Calculated properties

HSE06 ΔSCF on r2SCAN+rVV10 geometries run on β-Si3N4(0001):F,NH (6.0 and 6.0 nm⁻²), C atom (in C6H18N3Zr; bonded to 3 H and N; one of 6 alike) of reacted Zr(NMe2)4 (split into C6H18FN3Zr (with F from the slab, with no bond to the surface) and C2H6N (on Si)), surface coverage 0.67 nm⁻² (remark: not checked against measurements; other products may be lower) finished: core-electron binding-energy shift, C 1s, relative to C bonded to 3 H and N in Zr(NMe2)4 gas, averaged over 8 such sites = 0.07 eV
PBEsol + Landauer transport run on Zn at the Σ3 (112)[1-10] symmetric tilt grain boundary (coherent twin) in bcc W, substituting for W, 2.71 solute atoms per nm² (remark: the same calculation in r2SCAN missed its lab check on pure metals' clean boundaries; the functionals differ widely on the added resistance; may not be converged) finished: solute-induced increase in specific grain boundary resistance = 0.325 fΩ m², area-specific resistance = 1.29 fΩ m², mean probability of electron backscattering at the interface = 54.3 %, area-normalised Landauer conductance, G/A = 0.4213 ×10¹⁵ S/m²
HSE06 run on Si dangling bond (backed by two Si and one Ge) with added O near the interface of SiO2 on Si0.5Ge0.5(001) strained to Si, d_int = 0.8 Å (in Si0.5Ge0.5, from interface #2) (remark: one site in one model; the site was built around H, so may be tight; a lower structure may be missing; the passivant also bonds to other atoms; not checked against measurements) finished: reaction energy ΔE of passivation by atom exchange with O2 molecules, for a Fermi level in the middle of the Si0.5Ge0.5 band gap (ΔE < 0 if exothermic) = -3.30 eV, passivation reaction energy (negative if exothermic) from H2O, releasing H2 (Fermi level at mid-gap of Si0.5Ge0.5) = -0.69 eV
r2SCAN with HSE06 band edges run on MgAl2O4 spinel (No. 227), Ru_Al (remark: such peaks were too low in GaN) finished: PL peak position for radiative electron capture by the +1 charge state = 3.22 eV
r²SCAN run on TiC (Fm-3m), K on Ti's site (remark: not checked against measurements) finished: K impurity formation energy, referenced to bulk K and bulk Ti = 11.91 eV
RPBE on r2SCAN geometries run on orthorhombic MoN (No. 62), Os_Mo, element-rich limits at μ_i = μ_i(pure element) or where a vacancy formation energy reaches zero, other compounds neglected (remark: not checked against measurements; the perfect host can distort, which makes this less sure) finished: heat of solution of bulk osmium at the Mo-rich limit = 2.54 eV, heat of solution of bulk osmium at the N-rich limit = 2.10 eV
rev-vdW-DF2//r2SCAN+rVV10 run on amorphous Si2N2O surface bearing 1.7 NH2 groups, 3.4 OH groups and 3.4 NH groups per square nanometer, etch step (*NH)2(*O)SiF + HF(g) → (*NH)2SiF2 + *OH (HF breaking the Si-O back bond, with a neighbouring group of the surface as the proton's relay), Si site with initial bond lengths Si–F 1.59 Å, Si–O 1.64 Å, Si–N 1.69 and 1.71 Å, 1.64 Å bond cleaved, 1.18 nm² cell (remark: r2SCAN+rVV10 missed its lab check on barriers; its edge-sharing tetrahedra may be unusually reactive; one patch of a glass that a learned potential made; one site of one small amorphous model; the surface is metastable, as it has a lower form) finished: E(TS) − E(adsorbed reactants) = 1.59 eV, TS energy relative to isolated reactants = 0.67 eV, reverse barrier = 1.30 eV, overall activation energy (maximum energy increase from any state to any subsequent state) = 1.59 eV
binary-encounter-Bethe (BEB) theory on G0W0 levels//ωB97X-D3(BJ) run on gaseous MoS3, name: molybdenum trisulfide (remark: not checked against measurements) finished: 70 eV total electron ionisation (EI) cross-section = 17.4 Å², 100 eV total electron ionisation (EI) cross-section = 16.2 Å², 200 eV total electron ionisation (EI) cross-section = 12.2 Å², 500 eV total electron ionisation (EI) cross-section = 6.85 Å², 1000 eV total electron ionisation (EI) cross-section = 4.08 Å²
LDA run on CuInP2S6-type monolayer of CuInP2Se6, at +1% biaxial strain, in a form with the mobile ion in the middle plane, moved towards the other metal, on the polar form's lattice (remark: not checked against measurements) finished: energy difference from the polar phase = 68 meV per 10-atom cell
HSE06 run on tetragonal GeO2, Pt_Ge, charge +1, spin 1/2, about D2h symmetry, nucleus: Ge with 6 O at 1.85 to 1.92 Å, 2.94 Å from the atom with the most spin, mean of 2 alike (remark: the isotropic part lacks core polarization) finished: germanium-73 hyperfine tensor eigenvalue closest to zero = 1.91 MHz, principal HFCC A(⁷³Ge), intermediate in magnitude = 2.00 MHz, principal ⁷³Ge HFCC of greatest magnitude = 2.04 MHz
rev-vdW-DF2 run on Mo(CH2CHCH2)Cp(CO)2 adsorbed on Mo(321) precovered with 10.8 NH per nm², periodic surface cell of 1.67 square nanometres (remark: this method missed its lab check on clean surfaces; an adsorbed state may be short-lived; it may split as it lands; an adsorbate's ring lies on the surface, and has nearly left its metal; it binds differently on the clean surface) finished: adsorption energy difference from the bare surface (positive if weaker) = 5.01 eV
HISS run on diamond (C), Tc_C, total magnetic moment 2 μB for q = +1 and 1 μB for q = 0 (remark: such values missed their lab check) finished: vertical emission energy for radiative electron capture at charge state +1 = 4.43 eV, vertical excitation energy from the defect level to the CBM, initial charge state 0 = 4.50 eV, vertical emission energy for recombination of a valence band hole with the defect in charge state 0 = 1.52 eV, E_opt (vertical), hole photoionization to the valence band from charge +1 = 1.59 eV
PBEsol run on low-cristobalite SiO2(101) (single-silanol coverage: 4.9 nm⁻²), band of the antisymmetric deformation of CH3 bonded to Si (6 modes per cell) at the reacting site before the step O-SiMe3* + AlMe2(OiPr) → O-AlMe(OiPr)* + SiMe4 (earlier: SiMe3(NMe2) binds at O-H and loses NMe2 as HNMe2), slab model with a cell area of 1.6 nm² (remark: such values missed their lab check in r2SCAN+rVV10) finished: intensity-weighted average harmonic wavenumber = 1389 cm-1
LAK on r2SCAN geometries run on In-Ga-Zn oxide (amorphous, 1:3:6 metal atomic ratio), O atom (bonded to 4 Zn; 3.85 Å from the defect) at interstitial H (charge +1; as a hydroxyl; nearest metals Zn at 2.3 Å, Ga at 2.5 Å, Ga at 2.6 Å, Zn at 2.7 Å and Ga at 3.1 Å) (remark: such values missed their lab check; a learned potential made the glass) finished: NQCC C_Q for ¹⁷O = -1.05 MHz
HSE06 run on cubic Sc2O3 (No. 206), N_i (remark: a lower state may be missing; the guest may have taken a host atom's site; a further charge may be stable; this method missed its lab check) finished: lower end of the stable charge-state range = -3 e
HSE06 run on ZrSiO4 (I41/amd), N on O's site next to Y on Zr's site, charge 0, spin 1, about Cs symmetry finished: integrated spin density summed over all N sites = 1.70 electrons, integrated spin density summed over all O sites = 0.31 electrons, integrated spin density summed over all Si sites = 0.00 electrons, integrated spin density summed over all Y sites = 0.01 electrons, integrated spin density summed over all Zr sites = -0.02 electrons
HISS run on single H substituting for one O in amorphous In–Al oxide of composition In:Al = 2:1, E_F = E_C, with ½O2 and ½H2 as reference states (remark: a learned potential made the glass; not checked against measurements) finished: standard deviation of the formation energy over sites, charge state +1 = 0.24 eV
B3LYP-D4/C-PCM run on TS2 of ClO⁻-mediated oxidation of the Ge-Si bond in the GeH2(OH)-SiH3 cluster (SiGe model) in aqueous solution, 3 further explicit waters, etchant at 1 mol/L, multistep oxidation; at this point: Si-O forms, Ge-Si breaks and O-Cl breaks finished: r(Ge–Si_leaving) = 2.382 Å, absolute value of the imaginary frequency = 64 cm-1
HSE06 run on AlN, Ge_Al–V_Al, charge -1, spin 1/2, about Cs symmetry, nucleus: N with 4 Al at 1.88 to 1.93 Å, 2.86 Å from the atom with the most spin, mean of 2 alike finished: atomic p spin population ρ_p (PAW sphere) = 0.027 electrons
r2SCAN+rVV10 run on bilayer of boron phosphide on MoSSe (S-Mo-Se from the bottom) midway between AbA Ba and AbA Cb stacking, stacking sequence read from the bottom up, capital letters denote anions, lattice-matched by strain (remark: not checked against measurements) finished: relative energy with respect to AbA Ba stacking = -3.60 meV per unit cell, vertical distance between the nearest atomic planes of adjacent layers = 3.604 Å, electrostatic potential offset between vacuum plateaus (top minus bottom) = 863.5 mV
r²SCAN run on cubic ScAl (No. 221), unsupported (100) film with a thickness of 1.86 nm, made, thickness 11 atomic layers, two Al-terminated surfaces, T = 300 K, I ∥ [011] (remark: not checked against measurements) finished: ballistic conductance per unit width for a Fermi level shift of -0.2 eV = 11.2 G₀/nm, ballistic conductance per unit width for a Fermi level shift of -0.1 eV = 10.6 G₀/nm, ballistic conductance per unit width for a Fermi level shift of +0.1 eV = 8.91 G₀/nm, ballistic conductance per unit width for a Fermi level shift of +0.2 eV = 8.70 G₀/nm
PBEsol on r2SCAN geometries run on Ni atom dissolved interstitially in amorphous La2Si2O7, in charge state +1, E_F = (E_VBM + E_CBM)/2, averaged over the most favourable site per cell (remark: not checked against measurements; a learned potential made the glass; the glass settled further in some cells) finished: solution energy relative to bulk Ni = 1.30 eV, solution energy relative to a free nickel atom = -4.16 eV
rev-vdW-DF2 run on CNH(ads) on Ni2Al3(10-11) with Al termination (remark: this method missed its lab check) finished: E_f [CH4(g)/NH3(g)/H2(g) reference] = 1.41 eV
HISS run on an As vacancy near the interface of HfO2 on Ga-terminated GaAs(001), 1.8 Å into the GaAs from interface 1, the upper cation-terminated (001) face of GaAs against HfO2, at a site bonded to 4 Ga, Fermi level at the VBM of GaAs, against grey As (remark: one site in one model; includes a wider rearrangement of the stack; not converged with the cell's size; not checked against measurements) finished: formation energy, charge state -2 = 6.58 eV
HSE06 run on ZnO, N_O–Na_Zn, charge -1, spin 1/2, about C3v symmetry, nucleus: Zn with 1 N at 1.93 Å and 3 O at 1.98 to 2.01 Å, 1.93 Å from the atom with the most spin, mean of 3 alike finished: quadrupole coupling constant of ⁶⁷Zn = -17.4 MHz, η_Q = 0.84, site spin magnetisation (Voronoi-cell integration) = 0.010 electrons, site-projected net spin of s character (PAW sphere) = -0.007 electrons, atomic p spin population ρ_p (PAW sphere) = -0.005 electrons, N_d↑ − N_d↓ in the atom's PAW sphere = 0.018 electrons
RPBE//r2SCAN+rVV10 run on Ge(100)-(2×1):H (one H per dimer atom) with 1.6 O per nm² adsorbed, reaction 1/2 O2(g) → O(surface), in-plane supercell area: 1.28 nm2 (remark: r2SCAN+rVV10 missed its lab check on metals; a rebuilt layer, which a real surface needn't reach) finished: mean energy of reaction for building up this coverage from zero = -2.24 eV, incremental reaction energy, averaged from 0.8 per nm² up to this coverage = -2.26 eV
rev-vdW-DF2 run on EtCp adsorbed on Ir(100) finished: net Bader charge of the adsorbate = -0.11 e, adsorption-induced work function shift Δφ for a surface area of 1.19 nm² per adsorbate = -1.06 eV, highest harmonic wavenumber of the adsorbate = 3095 cm-1
PBEsol ΔSCF on r2SCAN+rVV10 geometries run on OH-terminated anatase TiO2(001) (4.7 terminal OH nm⁻²), C atom (bonded to 3 H and S) of intact adsorbed MeSH, surface coverage 0.78 nm⁻² (remark: its lab check passed, but had no case like this; the real surface's full reconstruction is left out) finished: C 1s BE (vs. E_vac of the adsorbate-free surface, one-point calibration to experiment) = 290.74 eV
HSE06 run on Ga7AlAs8 (F-43m), B on As's site, an ordered alloy, on the 16e site with 4 Ga neighbours at a mean 2.46 Å (remark: this charge state isn't settled) finished: nearest-neighbour B–Ga distance, charge state 0 = 2.08 Å, B off-site displacement, q = 0 = 0.08 Å, nearest-neighbour B–Ga distance, charge state -2 = 2.09 Å, B off-site displacement, q = -2 = 0.03 Å
LAK on r2SCAN geometries run on In-Ga-Zn oxide (amorphous, 1:4:1 metal atomic ratio), O atom (bonded to 1 In and 2 Ga; 3.07 Å from the defect) at an O vacancy with one H 2.5 Å away (charge +1; as H on metal; the missing O was bonded to 3 Ga; the metals nearest to the vacant site are Ga at 1.8 Å, Ga at 2.2 Å, Ga at 2.3 Å, Zn at 2.8 Å and Ga at 3.1 Å) (remark: such values missed their lab check; a learned potential made the glass) finished: NQCC C_Q for ¹⁷O = 5.33 MHz
rev-vdW-DF2 run on reaction AlCpCl* → AlCl* + (Cp)* on Al/Cu-terminated η2-CuAl(001) (axes b < c < a) finished: breaking Al-C bond distance at the TS = 2.58 Å, magnitude of the imaginary vibrational wavenumber at the saddle point, slab kept rigid = 33 cm-1, net Bader charge on the adsorbate in the activated complex = -0.82 e, ΔZPE‡ (forward) = -0.05 eV
r²SCAN run on cubic TaN (No. 225), freestanding NW (wire axis ∥ [111], D = 0.65 nm), 24 atoms per unit cell, composition Ta12N12 (remark: partly reconstructed from the ideal cut; magnetic here, unlike the bulk, perhaps spuriously) finished: average bond length change upon relaxation from the ideal cut = 3.5 %, largest center-to-center distance between atoms across the nanowire = 5.8 Å